Simulation summary

CoPt7 (space group Fm-3m) / mBEEF / electronic DOS in a window of about ±0.2 eV centered on the Fermi energy 1.410 states/eV per atom / spin polarization ratio near the Fermi energy -31.03 % / maximum atom-resolved spin moment 2.324 Bohr magnetons
Cu3S4Zr (space group P-43m), keeping the ZrAg3S4 lattice / DFT-r2SCAN / electronic DOS in a window of about ±0.2 eV centered on the Fermi energy 1.085 states/eV per atom / second-order elastic constant C11 36.16 GPa / second-order elastic constant C12 -4.16 GPa / second-order elastic constant C44 -3.13 GPa